DFT results

monoclinic Al9 Nb1 Ta2 in C2/m, #12, neutral Ta vacancy, 36-atom supercell, referenced to the pure elements
functional: DFT (PBE)
remark: doubtful: it includes the strain energy of another functional's geometry
defect formation energy: 1.77 eV

orthorhombic Nb2 Si8 Ta1 Zr1 in C222, #21, neutral Si vacancy (next to 3 Nb, 9 Si and 2 Zr), 36-atom supercell, referenced to the pure elements
functional: r2SCAN+rVV10
remark: doubtful: it includes the strain energy of another functional's geometry
defect formation energy: 1.94 eV

trigonal Ge1 Si3 in P3m1, #156, neutral Ge vacancy, supercell of 36 atoms, under germanium-rich conditions
functional: DFT-LDA
defect formation energy: 3.18 eV

MoSi2-type Ti$_{2}$Zn, neutral Zn vacancy, supercell of 27 atoms, under zinc-rich conditions
functional: DFT (PBEsol)
remark: doubtful: it includes the strain energy of another functional's geometry
defect formation energy: 1.86 eV

B27 TiSi, neutral Si vacancy, supercell of 32 atoms, under silicon-rich conditions
functional: DFT (PBE)
defect formation energy: 2.75 eV

normal spinel Mg$_{2}$SnO$_{4}$, neutral H interstitial defect, 28-atom supercell, referenced to the pure elements
functional: DFT (PBE)
remark: doubtful: it includes the strain energy of another functional's geometry
defect formation energy: 1.63 eV

orthorhombic C5 Hf2 Ta3 in Immm, #71, neutral Ta vacancy (site 2 of 2), 30-atom supercell, referenced to the pure elements
functional: DFT (PBE)
remark: doubtful: it includes the strain energy of another functional's geometry
defect formation energy: 5.22 eV

rhombohedral Al1 Ti2 Zr3 in R32, #155, neutral Ti vacancy, 24-atom supercell, referenced to the pure elements
functional: DFT (PBEsol)
defect formation energy: 1.75 eV

Sc3GaAl4N8 in R-3m, neutral N vacancy (next to 3 Al, 1 Ga and 2 Sc), 32-atom cell, from the pure elements
functional: rev-vdW-DF2
remark: doubtful: it includes the strain energy of another functional's geometry
defect formation energy: 3.78 eV

wurtzite MgTe in P63mc, neutral Te vacancy, 36-atom cell, Mg-rich
functional: DFT (PBE)
defect formation energy: 1.85 eV

orthorhombic Nb1 P1 S1 in Immm, #71, neutral Nb vacancy, 30-atom supercell, referenced to the pure elements
functional: DFT (PBE)
remark: doubtful: it includes the strain energy of another functional's geometry
defect formation energy: 2.23 eV

cubic Ir1 Nb1 Ta2 in Fm$\bar{3}$m, #225, neutral Ta vacancy, 32-atom supercell, referenced to the pure elements
functional: DFT (PBEsol)
defect formation energy: 3.44 eV